r²SCAN predicts that an In atom (bonded to 6 O; 2.62 Å from the defect) at interstitial H (charge +1; as a hydroxyl; nearest metals In at 2.6 Å, In at 2.6 Å, In at 2.9 Å, Ga at 3.1 Å and In at 3.1 Å) in amorphous InGaZnO4 of low density (5.24 g/cm³) (remark: not checked against measurements; a learned potential made the glass; without the cell's charged background, about 0.2 eV higher per unit of positive charge; with the core hole its sign may differ) has a ΔE$_B$(In 1s, initial state) with respect to the pristine-film In average of 0.14 eV and an initial-state chemical shift of the In 1s XPS binding energy from the same atom's defect-free value of 0.14 eV.